Mo adatom on the Si-terminated (101) surface of C11b MoSi2, ideal cut, lowest-energy termination by r2SCAN + transition-state theory with r2SCAN vibrations (remark: this method missed its lab check on pure metals' adatoms; this ideal face wouldn't be stable in equilibrium; may not be converged with the cell's size) → log₁₀ δD (surface mass transport, cm³/s, 100 °C, along [010], stoichiometric) -50.7, log₁₀ δD (surface mass transport, cm³/s, 300 °C, along [010], stoichiometric) -36.1, log₁₀ δD (surface mass transport, cm³/s, 400 °C, along [010], stoichiometric) -32.1